Calculated properties

| compound | symmetry | functional | remark | result |
|---|---|---|---|---|
| Sn3Ge5C2 | Imm2 | revPBE+D3(BJ) | doubtful: the k-mesh, or the interpolation on it, may be too coarse | density of states within about 0.2 eV of the Fermi level 0.158 states/eV per atom |
| CdSnSSe | No. 123 | PBE | - | density of states within about 0.2 eV of the Fermi level 0.183 states/eV per atom; mean Fermi velocity 7.235 10⁵ m/s |
| WTiC | No. 160 | PBEsol | - | density of states within about 0.2 eV of the Fermi level 0.689 states/eV per atom; mean Fermi velocity 2.683 10⁵ m/s; Drude plasma energy (mean over directions) 3.233 eV; Drude plasma energy (in the basal plane) 3.141 eV; Drude plasma energy (along c) 3.408 eV; resistivity times mean free path, ρλ (mean over directions) 13.18 10⁻¹⁶ Ω m² |
| CoAl5 | No. 10 | PBE | - | density of states within about 0.2 eV of the Fermi level 0.381 states/eV per atom |